First-principles data

| compound | symmetry | case | functional | remark | result | measured |
|---|---|---|---|---|---|---|
| Pb2TiSnO6 | P4/mmm | - | SCAN | - | ΔH_f -2.1 eV/atom | - |
| ordered Sn0.5Si0.5O2 | P2 | - | PBEsol | doubtful | hole conductivity effective mass (directional harmonic mean) 5.001 m0 | - |
| cupric oxide | P42/mmc | (001) plane strained biaxially by +2% | PBE | - | a-axis lattice constant 3.018 Å; c-axis lattice parameter 5.105 Å; D_calc 5.683 g/cm3; average nearest-neighbor distance 1.976 Å; min. Cu–1NN distance 1.976 Å; longest Cu bond length in the first coordination shell 1.976 Å | unstrained CuO (tenorite, C2/c): density = 6.5 g/cm³ (mineral specific gravity) |
| SnGeSe4 | P-3m1 | - | rev-vdW-DF2 | - | ΔH_f -0.2 eV/atom | - |
| Ta2NbMoC4 | C2/m | (100) plane strained biaxially by +1.5% | PBEsol | - | longest Mo bond length in the first coordination shell 2.237 Å; lattice strain Δd/d_0 of the (100) planes -1.163 % | - |
| Sn3S2Se4 | Cm | - | PET-OMat-S+D3(BJ) (machine-learned potential) | without LO-TO splitting | highest phonon wavenumber at q = 0 (without LO–TO splitting) 295 cm⁻¹ | - |
| SnMoS2Se2 | P3m1 | - | LDA | doubtful: it includes the strain energy of another functional's geometry | ΔH_f -0.4 eV/atom | - |
| Ti2Fe4SnC | P4/mmm | at 2.5 GPa | PBEsol | - | density of states at the Fermi level 0.196 states/eV per atom | - |